Computed values

r2SCAN+rVV10 run on BaMnAsF [P4/nmm] finished: net spin moment = 0.0 μB/atom
r²SCAN run on Mg2Ga2H [Amm2] finished: computed energy band gap = 0.0 eV
r2SCAN, for the best-conducting or the mean polarisation run on LuOs2Si2 [I4/mmm] (remark: above a zero of ε1 at 2.38 eV that is too damped to count) finished: Epl of the lowest plasmon mode (best-conducting or average polarization) = 21.49 eV
r²SCAN run on titanium(III) oxyfluoride [P4/mmm] finished: cell volume per atom = 11 A^3/atom
r²SCAN run on B20 CoSi [P213] (remark: only rough, in a semimetal) finished: ωp,mid/ωp,max (principal values) = 1
GGA-PBEsol run on MgCu2Al [Fm-3m], wavelength: 250, thickness: 10 finished: smallest principal plasma frequency ħω_p = 7.74 eV, ωp,mid/ωp,max (principal values) = 1, reflectivity at 250 nm = 60 %, localized surface plasmon resonance quality factor −ε1/ε2 at 250 nm = 1.08, lightness L* = 88, a* = -3
r2SCAN with independent particles and HSE06's gap run on scandium carbodiimide [P6_3/mcm], gap: HSE06, wavelength: 589, thickness: 500 finished: difference in optical absorption threshold between polarizations = 0.27 eV, optical absorption coefficient α at 589 nm = 0.00 per μm, theoretical maximum solar cell efficiency for a film 500 nm thick = 0.0 %, electronic contribution to the relative permittivity at the independent-particle level = 4.14, Abbe's number = 16.8
r²SCAN run on Yb2InN [Cmcm] finished: ρ_calc = 9.77 g/cm3, energy above the lowest-energy combination of other phases = -8 meV per atom, atomisation energy per atom = 3.91 eV atom⁻¹, D(EF) = 1.85 per eV per atom